PBE gives cubic aluminum antimonide (F-43m, no. 216) (-4.5% equibiaxial strain in (001)) a hole mass (harmonic mean over directions) of 0.176 m_e, an energy relative to the unstrained cell of 33.54 meV/atom and a mean in-plane stress, positive in tension of -4.127 GPa. Measurements on unstrained AlSb (F-43m) find a hole mass of 0.4 m_e.

PBEsol predicts that orthorhombic GeHf2O6 (C222, no. 21) (remark: doubtful) has a hole mass (harmonic mean over directions) of 2.774 m_e.

BLYP gives rhombohedral YSc3Al3N7 (yttrium scandium aluminum nitride) (R3m, no. 160) (remark: doubtful: the gap is so narrow that the bands may be inverted) a hole mass (harmonic mean over directions) of 0.455 m_e.

PBEsol predicts that TiSiC2 (P3m1) has a hole mass (harmonic mean over directions) of 0.334 m_e, a shear modulus (Hill average) of 77.91 GPa, a Young's modulus (Hill average) of 204.3 GPa, an elastic constant C11 of 346.0 GPa and an elastic constant C12 of 131.2 GPa.

PBEsol predicts that monoclinic indium oxide (C2/m, no. 12) (-1% equibiaxial strain in (100)) (remark: doubtful) has a hole mass (harmonic mean over directions) of 3.102 m_e.

r2SCAN predicts that hexagonal MgZn2O3 (magnesium zinc oxide) (P63mc, no. 186) (12 GPa) has a hole mass (harmonic mean over directions) of 1.089 m_e.

TPSS gives orthorhombic Si2P2O (Cmc21, no. 36) ((001) plane strained biaxially by +2%, remaining dimensions unchanged) a hole mass (harmonic mean over directions) of 1.016 m_e.

LDA predicts that Zn3SeTe2 (P3m1) (+2% biaxial strain in the (0001) plane) has a hole mass (harmonic mean over directions) of 0.198 m_e.

LDA gives trigonal W4S3Se5 (P3m1, no. 156) (+2.25% strain applied along the [0001] axis) a hole mass (harmonic mean over directions) of 0.773 m_e.

PBEsol predicts that monoclinic Sc3Al2N5 (scandium aluminum nitride) (C2/m, no. 12) (-1.5% equibiaxial strain in (100)) (remark: doubtful: the gap is so narrow that the bands may be inverted) has a hole mass (harmonic mean over directions) of 0.409 m_e.

revPBE+D3 predicts that wurtzite aluminum nitride has a hole mass (harmonic mean over directions) of 0.659 m_e.

PBE predicts that tetragonal Ba4CaO5 (barium calcium oxide) (I4/mmm, no. 139) (+0.8% equibiaxial strain in (100)) has a hole mass (harmonic mean over directions) of 1.098 m_e, an energy relative to the unstrained cell of 0.844 meV/atom and a mean in-plane stress, positive in tension of 0.926 GPa.

PBEsol gives an isolated sheet of bismuth chloride a hole mass (harmonic mean over directions) of 8.839 m_e.

r2SCAN+rVV10 gives hexagonal W3MoTe8 (tungsten molybdenum telluride) (P-6m2, no. 187) (+2.4% strain applied along the [11-20] axis) (remark: doubtful) a hole mass (harmonic mean over directions) of 1.192 m_e.

LDA gives orthorhombic bismuth selenoiodide (Pnma, no. 62) (-0.8% strain applied along the [010] axis) (remark: doubtful) a hole mass (harmonic mean over directions) of 0.543 m_e.

r2SCAN+D3(BJ) gives rhombohedral Ge2O3H2 (R-3, no. 148) (shear strain of +2.25% between the [11-20] and [1-100] directions) a hole mass (harmonic mean over directions) of 2.470 m_e, an energy relative to the unstrained cell of 0.183 meV/atom and a shear stress of 0.217 GPa.

SCAN gives orthorhombic Y2Sc5GaN8 (yttrium scandium gallium nitride) (C222, no. 21) a hole mass (harmonic mean over directions) of 0.375 m_e.

PBEsol gives monoclinic Y6ScInN8 (yttrium scandium indium nitride) (P2/m, no. 10) a hole mass (harmonic mean over directions) of 0.421 m_e.

WC predicts that cubic calcium titanate (Pm-3m, no. 221) (remark: doubtful) has a hole mass (harmonic mean over directions) of 1.108 m_e.

PBEsol gives monoclinic Ge2SeTe (Cm, no. 8) (under uniaxial strain of +1.5% in the [010] direction, other dimensions fixed) (remark: doubtful: the gap is so narrow that the bands may be inverted) a hole mass (harmonic mean over directions) of 0.187 m_e.

mBJ gives monoclinic Zr3Ge2SiN8 (Pm, no. 6) (remark: doubtful) a hole mass (harmonic mean over directions) of 1.788 m_e.

PBE+U gives SrAl2SnO6 (Imm2) a hole mass (harmonic mean over directions) of 1.332 m_e.

TPSS predicts that hexagonal ZrSiC2 (P63mc, no. 186) has a hole mass (harmonic mean over directions) of 0.244 m_e.

r2SCAN gives alpha-sodium hydroxide (Cmcm, no. 63) (+1.5% equibiaxial strain in (001)) a hole mass (harmonic mean over directions) of 1.491 m_e, an energy relative to the unstrained cell of 0.386 meV/atom and a mean in-plane stress, positive in tension of 0.947 GPa.

r2SCAN+rVV10 predicts that orthorhombic WMo3Se8 (tungsten molybdenum selenide) (Imm2, no. 44) has a hole mass (harmonic mean over directions) of 0.917 m_e.

vdW-DF predicts that tetragonal Ba2HfZrO6 (barium hafnium zirconium oxide) (P4/mmm, no. 123) (6 GPa) (remark: doubtful) has a hole mass (harmonic mean over directions) of 1.191 m_e.

LDA predicts that InF3 (Pm-3m) (on the lattice of ScF3) (remark: doubtful) has a hole mass (harmonic mean over directions) of 0.832 m_e.

PBE+D3 predicts that defect chalcopyrite cadmium gallium selenide has a hole mass (harmonic mean over directions) of 0.327 m_e.

PBEsol gives rhombohedral Y2SnTiO6 (yttrium tin titanium oxide) (R32, no. 155) a hole mass (harmonic mean over directions) of 2.484 m_e.

PBE predicts that TlInS2 (R-3m) has a hole mass (harmonic mean over directions) of 0.266 m_e.

PBEsol predicts that orthorhombic HfMoO5 (hafnium molybdenum oxide) (Pmn21, no. 31) (remark: doubtful) has a hole mass (harmonic mean over directions) of 3.734 m_e.

optB86b-vdW predicts that orthorhombic Ba2TiSnO6 (barium titanium tin oxide) (Pmm2, no. 25) (remark: doubtful) has a hole mass (harmonic mean over directions) of 1.151 m_e.